{"formula": "Sc2S3", "sg": "Fddd", "case": "carriers: holes, level: amset, length: 16, thickness: 5, oxide: 1, gates: 2, supply: 0.7, off: -8", "xc": "DFT (r2SCAN)", "pFET subthreshold swing [mV per decade]": 75, "DIBL (p-type device) [mV/V]": 84, "μ_p along the channel [cm²/Vs]": 35.4, "polar optical phonon scattering rate of holes in the channel [per ps]": 64.1}
{"formula": "Ni2 Tc1", "sg": "Immm, no. 71", "xc": "DFT (r2SCAN)", "bulk modulus K [GPa]": 272}
{"formula": "(001)-oriented Ag1 Hf14 O32 Zr1 surface", "sg": "P1, no. 1", "xc": "DFT (r2SCAN)", "γ_surf [J/m2]": 1.49}
{"formula": "Cu1 Ge2 Zr2", "sg": "C2/m, no. 12", "xc": "DFT (r2SCAN)", "net magnetic moment μ [μB per atom]": 0.00}
{"formula": "ε-vanadium oxyphosphate", "sg": "Cc, no. 9", "case": "Hf-for-vanadium substitution (Hf_V)", "xc": "r²SCAN, against HSE06's band edges", "donor level below the CBM [eV]": 2.55, "trap depth of the deepest defect level, relative to the nearest band edge [eV]": 1.63}
{"formula": "CaLa2SnO6", "sg": "R-3", "xc": "DFT (r2SCAN)", "computed energy gap [eV]": 4.80}
{"formula": "Ti3ZnO", "sg": "Pm-3m", "xc": "r²SCAN+rVV10", "average volume per atom [Å³ per atom]": 13.6}
{"formula": "Pb2 S1 Te1", "sg": "R-3m, no. 166", "xc": "DFT (r2SCAN)", "average volume per atom [Å³ per atom]": 30.5}
{"formula": "Ge7 Sn1 Te8", "sg": "R3m, no. 160", "case": "Ag-for-Sn substitution (Ag_Sn)", "xc": "the study of a defect (r²SCAN+rVV10, against HSE06's band edges)", "E_f(defect) at E_F = (E_V + E_C)/2 for the most favorable chemical potentials [eV]": -0.35}
{"formula": "Hf5O2N5", "sg": "C2/m", "case": "interstitial B", "xc": "DFT (LDA)", "binding energy E_b of one inserted B atom [eV]": -0.95, "lattice volume expansion due to a single boron interstitial [Å^3]": 2.7, "Δμ_tot of the cell upon incorporation of a single B atom [μB]": 0.00}
{"formula": "(001)-oriented La2 N1 Sb1 surface", "sg": "P21/m, no. 11", "xc": "DFT (r2SCAN)", "E_vac − E_VBM [eV]": 3.51}
{"formula": "As1 Cr1 O3 Sc1 Sr2", "sg": "P4/nmm, no. 129", "xc": "DFT (r2SCAN)", "average volume per atom [Å³ per atom]": 16.7}
{"formula": "F48 Hf8 Hg1 Zn7", "sg": "R-3, no. 148", "xc": "PBE0", "net magnetic moment μ [μB per atom]": 0.00}
{"formula": "O6 Rh1 Sc3", "sg": "R-3, no. 148", "xc": "DD-r²SCANH with spin-orbit coupling", "bandgap difference (lowest direct − fundamental, DD-r2SCANH) [eV]": 0.00}
{"formula": "Fe1 Ni1 Si1", "sg": "Pnma, no. 62", "xc": "DFT-PBEsol", "average volume per atom [Å³ per atom]": 10.8}
{"formula": "Ir1 Mg1 O4", "sg": "P2/c, no. 13", "xc": "hybrid DFT (HSE06)", "site magnetic moment (max.) [μB]": 1.00, "μ_0M [T]": 0.00, "min(E_non-FM) − E_FM [meV per magnetic atom]": -69}
{"formula": "Cd1 Ga2 Te3", "sg": "P1, no. 1", "case": "without spin polarization", "xc": "r²SCAN+rVV10", "mass density [g/cm^3]": 5.34, "atomization energy per atom [eV/atom]": 2.72}
{"formula": "(001)-oriented Ag1 Mg4 Sr1 surface", "sg": "Cmcm, no. 63", "xc": "DFT (r2SCAN)", "workfunction [eV]": 3.22}
{"formula": "Bi1 In2 Te3", "sg": "Immm, no. 71", "xc": "r²SCAN+rVV10", "average volume per atom [Å³ per atom]": 31.4}
{"formula": "(22-1)-oriented O2 Zr5 surface", "sg": "C2/c, no. 15", "xc": "DFT (r2SCAN)", "γ_surf [J/m2]": 1.79}
{"formula": "Mg5SeS4", "sg": "I4/mmm", "case": "(112) surface", "xc": "r²SCAN+rVV10", "γ_surf [J/m2]": 0.67}
{"formula": "Co1 Ga2 Se4", "sg": "P-3m1, no. 164", "xc": "r²SCAN+rVV10", "exfoliation energy per unit area [meV/Å^2]": 16.92}
{"formula": "ScCu2Al", "sg": "Fm-3m", "xc": "DFT (r2SCAN)", "mass density [g/cm^3]": 5.66, "atomization energy per atom [eV/atom]": 4.29, "density of states at the Fermi energy [per eV per atom]": 0.365}
{"formula": "orthorhombic perovskite calcium ruthenium trioxide", "xc": "DFT (r2SCAN)", "mass density [g/cm^3]": 5.54, "atomization energy per atom [eV/atom]": 5.46, "density of states at the Fermi energy [per eV per atom]": 0.365}
{"formula": "Ag16 Mo1 O32 Si7 Zn8", "sg": "P1, no. 1", "xc": "r²SCANh", "net magnetic moment μ [μB per atom]": 0.00}
{"formula": "(001)-oriented Cu1 Ga1 Hg2 Se4 surface", "sg": "I-42m, no. 121", "xc": "r²SCAN+rVV10", "γ_surf [J/m2]": 0.35}
{"formula": "Ag1 C2 Ga1 Ti4", "sg": "P-6m2, no. 187", "xc": "DFT (r2SCAN)", "rigidity modulus [GPa]": 79, "E-modulus [GPa]": 200}
{"formula": "Sc2CuAl3", "sg": "R-3m", "xc": "DFT (r2SCAN)", "bulk modulus K [GPa]": 101}
{"formula": "rhombohedral bismuth triselenide", "sg": "R-3m, no. 166", "xc": "r²SCAN+rVV10", "energy barrier for interlayer sliding [meV/Å^2]": 2.60}
{"formula": "(101)-oriented Hf1 Lu11 O28 Sb3 Si1 surface", "sg": "C2/m, no. 12", "xc": "DFT (r2SCAN)", "γ_surf [J/m2]": 1.16}
{"formula": "Ag8 In7 Se8 Te8 W1", "sg": "C2, no. 5", "xc": "r²SCAN+rVV10", "ΔE_f [eV/atom]": -0.29}
{"formula": "(101)-oriented Cu9 N1 O11 Si2 surface", "sg": "P1, no. 1", "xc": "DFT (r2SCAN)", "γ_surf [J/m2]": 0.37}